Computed values

Compound & Space group & Case & Functional & Remark & Result \\
\hline
interstitial H in amorphous InGaZnO4 & - & 168-atom sample no. 5, Fermi level at the conduction band minimum, against ½H2 & HSE06 (relaxed in HSE06) & a learned potential made the glass; not checked against measurements & formation energy at the most stable site (charge -1, counting only the hydride at -1) 0.43 eV \\
O-covered Mo(110) (0.50 ML, threefold sites, 2×1) & - & Cl atom (in Cl4W; bonded to W; one of 2 alike) of reacted WCl5 (split into Cl4W (on Mo and O) and Cl (on Mo)), adsorbate coverage of 0.89 per nm² & r2SCAN ΔSCF on r2SCAN+rVV10 geometries & its lab check passed, but had no case like this; other products may be lower & core-level Cl 2p3/2 binding energy (from the Fermi level, calibrated to one measured line) 198.27 eV \\
the gas-phase abstraction MoH2(EtCp)2 + CH3 → MoH(EtCp)2 + CH4 & - & - & transition-state theory with Eckart tunneling on PW6B95-D3(BJ)//ωB97X-D3(BJ) & not checked against measurements & log10 of the rate constant in cm³ molecule⁻¹ s⁻¹ (100 °C, high-pressure limit) -13.2; log10 of the rate constant in cm³ molecule⁻¹ s⁻¹ (200 °C, high-pressure limit) -13.1; log10 of the rate constant in cm³ molecule⁻¹ s⁻¹ (300 °C, high-pressure limit) -13.1; log10 of the rate constant in cm³ molecule⁻¹ s⁻¹ (400 °C, high-pressure limit) -13.0 \\
an O vacancy near the interface of GeO2 on Ge(001) & - & 0.4 Å into the amorphous GeO2 from interface 1, at a site bonded to 2 Ge & HSE06 hybrid DFT & one site in one model; this method missed its lab check & isotropic Ge-73 hyperfine coupling of the atom with the most spin (charge state -1) -363.2 MHz \\
hydroxylated α-Al2O3(0001), with 15.3 bridging OH per nm² & - & reaction O-H* + (O)2SiH2* → (O)3SiH* + H2 (later ligand exchange; following O-H* + SiH2Cl2 → O-SiH2Cl* + HCl and then O-H* + O-SiH2Cl* → (O)2SiH2* + HCl; the grafted Si is bonded to two O of the surface), cell area 1.37 nm² & transition-state theory on RPBE//r2SCAN+rVV10 & r2SCAN+rVV10 missed its lab check on barriers & log10 of the rate constant of crossing the barrier in s⁻¹ (100 °C) -3.6; log10 of the rate constant of crossing the barrier in s⁻¹ (200 °C) -0.2; log10 of the rate constant of crossing the barrier in s⁻¹ (300 °C) 2.1; log10 of the rate constant of crossing the barrier in s⁻¹ (400 °C) 3.6 \\
GaN & - & H–Sn complex (H_{i}–Sn_{Ga}), charge +1, spin 1/2, about Cs symmetry, nucleus: N with 3 Ga at 1.95 to 1.97 Å and 1 Sn at 2.08 Å, 2.08 Å from the atom with the most spin & DD-PBE0 on HSE06 geometries & this charge is never the stable one & isotropic ¹⁴N hyperfine coupling a 35.2 MHz; axial ¹⁴N hyperfine coupling b (A∥ = a + 2b) 6.41 MHz; quadrupole coupling eQVzz/h of ¹⁴N 0.53 MHz; net spin on the atom (in its Voronoi cell) 0.126 electrons \\
4H-polytype SiC(0001) with every topmost Si atom bearing one OH & - & ordered monolayer of the aminosilane C16H37NSi (O-H* + R-SiMe2(NMe2) → O-SiMe2R* + HNMe2, R = dodecyl) & rev-vdW-DF2 & not checked against measurements; on the hexagonally stacked one of this polytype's two terraces; a small difference, which magnifies errors & reaction energy per added molecule (on going from 2.04 to 2.44 per nm², negative if favourable) 0.3 eV \\
near-interfacial Ge_i defect in a heterostructure of HfO2/SiO2 on Si0.75Ge0.25(001) epitaxially strained to Si & - & 7.0 Å into the Si0.75Ge0.25 from interface 4, the lower (001) face of Si0.75Ge0.25 against SiO2, bonded to 2 Ge + 4 Si at charge +2, bonded to 3 Si at charge -2 & HSE06 hybrid DFT & one site in one model & net spin moment (charge state 0) 0.00 μB; length of the Ge atom's shortest bond, to Si (charge state 0) 2.322 Å; intrinsic atomic orbital (IAO) charge of the Ge atom (charge state 0) -0.03 e \\
m-Hf0.5Zr0.5O2 (001) slab in vacuum (P21/c, 6 cation layers) & - & Hf and Zr alternating by plane, 2×1 in-plane cell, bare surfaces, substitutional In on Hf (2) and O vacancies (1) per 53 Å² cell, dopants in the outermost cation layer at the face with the lower undoped vacuum level & r2SCAN+rVV10 & not checked against measurements; the k-mesh can miss a band edge & ionisation energy (face with the higher vacuum level before doping) 8.04 eV; ionisation energy (face with the lower vacuum level before doping) 7.51 eV; electron affinity (face with the higher vacuum level before doping) 4.79 eV; electron affinity (face with the lower vacuum level before doping) 4.26 eV; theoretical band gap (counting any surface states) 3.24 eV \\
ordered Hf0.5Zr0.5O2 & Pc, #7 & vacancy–vacancy complex (V_{Zr}–V_{O}), on the O sublattice with 1 Hf and 2 Zr neighbours, average bond length 2.11 Å, total magnetization 0 μB for q = 0 and 1 μB for q = -1 & r2SCAN meta-GGA & one charge is never the lowest (negative U) & mass-weighted displacement ΔQ between the charge states (0/-1) 3.76 amu^½ Å; largest displacement of an atom between the charge states (0/-1) 0.47 Å \\
ordered Mg0.75Cd0.25Te & P-43m, #215 & substitutional Rh impurity at the Mg site, alloy with ordered site occupancies & r2SCAN+rVV10 & - & Bader charge of the Rh atom (defect charge +2) 0.02 e; Bader charge of the Rh atom (defect charge 0) 0.15 e; Bader charge of the Rh atom (defect charge -1) 0.01 e \\
YAG (Al5O12Y3) & - & interstitial Cr atom & r2SCAN meta-GGA & a lower state may be missing & unpaired electrons (charge +5) 1; unpaired electrons (charge +4) 2; unpaired electrons (charge +3) 3; unpaired electrons (charge +2) 4; unpaired electrons (charge +1) 5; local moment on the Cr atom (charge +5, in its PAW sphere) 1.07 μB \\